First-principles data

Compound; Case; Functional; Remark; Result
Sb(0001)/LaSeF(0001); -; r²SCAN+rVV10; -; "shortest interatomic distance across the interface 3.18 Å; interface dipole -0.55 eV"
ZrB12(111)/RuP2(010); -; r²SCAN+rVV10; this method failed a lab check: work of separation; interfacial work of separation 3.11 J m-2
4H-SiC/a-Y0.6Ga0.4O0.91N0.39 interface; -; dielectric-dependent PBE0; a learned potential made the glass; computed forbidden gap width of the dielectric 3.809 eV
Pd2Si(10-10) on a MgH2(100) substrate; -; r²SCAN+rVV10 with HSE06 band edges; this method failed a lab check: a barrier's change between two metals on one substrate; "Schottky barrier to the conduction band 1.76 eV; Schottky barrier to the valence band 3.12 eV"
CdSnP2(110)/InGaP2(100) [zincblende (110)] junction; -; DFT-HSE06; not checked against measurements; "VBO (film − the substrate) 0.03 eV; CBO (film − the substrate) -0.56 eV"
AgAuF4(100)/InN(10-10); -; r²SCAN+rVV10; -; "interfacial work of separation 1.88 J m-2; shortest interatomic distance across the interface 2.01 Å; interface dipole 1.04 eV"
FePd(001)/AlB2-type YSi2(10-10); -; r²SCAN+rVV10; -; "interfacial work of separation 3.20 J m-2; shortest interatomic distance across the interface 2.31 Å; Φ(film) − Φ(substrate) -0.08 eV"
hexagonal NbN(10-11) on an Y2MoO6(110) substrate; -; r²SCAN+rVV10 with HSE06 band edges; this method failed a lab check: a barrier's change between two metals on one substrate; "Schottky barrier to the conduction band 0.32 eV; Schottky barrier to the valence band 3.01 eV"
TiFe deposited on Ge(100); -; r²SCAN with HSE06 band edges; this method failed its lab check; "Schottky barrier to the conduction band 0.38 eV; Schottky barrier to the valence band 0.27 eV"
P-4m2 CdZnTe2(001) [zincblende (100)] on P4/nmm ThOSe(001); -; r²SCAN+rVV10 with HSE06 band edges; -; "VBO (film − the substrate) 1.39 eV; CBO (film − the substrate) 1.61 eV"
Cu3Ta in contact with a-SiO2; -; DFT-r2SCAN; a learned potential made the glass; "effective work function of the metal on the dielectric 4.035 eV; work function of the separated electrode 4.167 eV; work of separation W_sep without relaxation 0.566 J m-2"
As_Si substitutional impurity at the NiSi(010)∥Si(001) interface; 1.69×10¹⁴ per cm²; DFT-r2SCAN; "a nearly equal site gives another shift; an idealized interface; this method failed its lab check"; "impurity energy at the interface relative to the Si interior -0.59 eV; energy to transfer the dopant from the NiSi interior to the interface -0.84 eV; partition energy ΔE_part (NiSi − Si) 0.24 eV; change in electron barrier height upon doping -0.17 eV"
CaZn2As2(0001)/BaS3(100); -; r²SCAN+rVV10; -; "interfacial work of separation 0.64 J m-2; shortest interatomic distance across the interface 2.35 Å; interface dipole 0.33 eV"
TiCu deposited on Ga2AsSb(110); -; r²SCAN with HSE06 band edges; this method failed its lab check; "Schottky barrier to the conduction band -0.05 eV; Schottky barrier to the valence band 0.46 eV"
GaN/a-Hf0.8Sc0.2O1.38N0.35 interface; -; DFT-r2SCAN; a learned potential made the glass; "density of the insulating layer 8.321 g cm⁻³; optical dielectric constant of the insulator 4.723"
interface between Tl(0001) and LaAlO3(10−10); -; r²SCAN+rVV10; -; separation between the metal and substrate slabs 2.23 Å
Ta2Ni deposited on β-Ga2O3(010); -; r²SCAN with HSE06 band edges; this method failed its lab check; "Schottky barrier to the conduction band 0.00 eV; Schottky barrier to the valence band 4.18 eV"
Re(10-10)/BaTe3(100); -; r²SCAN+rVV10; this method failed a lab check: work of separation; interfacial work of separation 2.26 J m-2
Si2CN4(100)/Ag(111); -; r²SCAN+rVV10; this method missed its lab check; electronic contribution to the film's out-of-plane dielectric constant 2.89
PtSi deposited on CdSe(10-10); -; DFT-r2SCAN; -; interface energy 0.95 J m-2
RuB2 deposited on AlN(10-10); -; DFT-r2SCAN; -; interface energy 2.54 J m-2
NiAl(110)/CuGaO2(01-12); -; r²SCAN+rVV10; -; "shortest interatomic distance across the interface 1.89 Å; interface dipole 0.58 eV"
MoTe2 monolayer/a-Ta0.6Y0.4O2.1 interface; -; DFT-r2SCAN; "a learned potential made the glass; this method failed its lab check"; "density of the insulating layer 6.643 g cm⁻³; optical dielectric constant of the insulator 3.876"
TaPd2 deposited on ZnO(10-10); -; r²SCAN with HSE06 band edges; this method failed its lab check; "Schottky barrier to the conduction band -0.08 eV; Schottky barrier to the valence band 2.58 eV"